DFT results

the reaction Ru(EtCp)2* → Ru(EtCp)* + (EtCp)* on Ru(10-15) by rev-vdW-DF2 (remark: this method missed its lab check) → forward activation barrier from the adsorbed reactant 0.05 eV, transition-state level on the energy profile, with the gas-phase reactant as zero -3.02 eV
CNH* → CN* + H* on the Al-terminated Al3Ta(110) surface by r2SCAN+rVV10//rev-vdW-DF2 (remark: the same calculation in rev-vdW-DF2 missed its lab check) → forward activation barrier from the adsorbed reactant 1.08 eV
reaction TiCpCl2* → TiCl2* + (Cp)* on Al-terminated Al3Ti(110) by optB88-vdW//rev-vdW-DF2 (remark: the same calculation in rev-vdW-DF2 missed its lab check; DFT didn't follow the whole path; an earlier saddle may be higher) → forward activation barrier from the adsorbed reactant 1.34 eV
the reaction CHOH* → COH* + H* on Al/Ni-terminated NiAl(110) by RPBE//rev-vdW-DF2 → forward activation barrier from the adsorbed reactant 0.64 eV
reaction SiH2N(C(CH3)(NCH3))(CH3)* → Me-amd* + SiH2* on Sc/Si-terminated ScSi(010) (axes c < a < b), Me-amd: N,N'-dimethylacetamidinate by rev-vdW-DF2 (remark: this method missed its lab check; the program warned about an electronic state) → forward activation barrier from the adsorbed reactant 0.04 eV
Mo(PF2)2(PF3)* → Mo(PF2)2* + PF3* on Mo(110) by optB88-vdW//rev-vdW-DF2 (remark: the same calculation in rev-vdW-DF2 missed its lab check; a ligand is bound by another atom than usual; the saddle is mainly another motion than the bond's breaking; a reactant or product has no intact minimum; further bonds break past the saddle) → forward activation barrier from the adsorbed reactant 0.07 eV
reaction Rh(acac)* → Rh(CH3C(O)CC(CH3)O)* + H* on Al/Rh-terminated RhAl(110), acac: acetylacetonate by r2SCAN+rVV10//rev-vdW-DF2 (remark: the same calculation in rev-vdW-DF2 missed its lab check) → forward activation barrier from the adsorbed reactant 0.75 eV
CH3NH2* → CH2NH2* + H* on the Si-terminated TaSi2(10-12) surface by optB88-vdW//rev-vdW-DF2 (remark: the same calculation in rev-vdW-DF2 missed its lab check) → forward activation barrier from the adsorbed reactant 1.46 eV, transition-state level on the energy profile, with the gas-phase reactant as zero 0.42 eV
SiHCl* → SiCl* + H* on the Si-terminated CoSi2(111) surface by RPBE//rev-vdW-DF2 → forward activation barrier from the adsorbed reactant 0.88 eV
bond-breaking step CH3OH* → CH2OH* + hydrogen adatom on rhodium (111) with a preadsorbed CO density of 6.0 nm⁻², 1.01 nm² surface supercell by rev-vdW-DF2 (remark: this method missed its lab check on clean surfaces' barriers) → forward activation barrier from the adsorbed reactant 0.73 eV, reverse activation barrier from the separately adsorbed products 0.70 eV, ΔΔE_TS (covered − clean, each vs. gas phase) -0.38 eV
AlClI* → AlI* + Cl* on Al/Co-terminated CoAl(110) by RPBE//rev-vdW-DF2 (remark: a bond is so stretched that an adsorbate may be little more than its pieces; the barrier may be far too high, as the path may not begin at the reactant's lowest pose) → forward activation barrier from the adsorbed reactant 0.92 eV
the reaction SiH2I2* → SiHI2* + H* on Si-terminated IrSi(011) (axes b < a < c) by RPBE//rev-vdW-DF2 (remark: it probably has a faster way to split; the reactant is unbound in this method, so this means little) → forward activation barrier from the adsorbed reactant 0.00 eV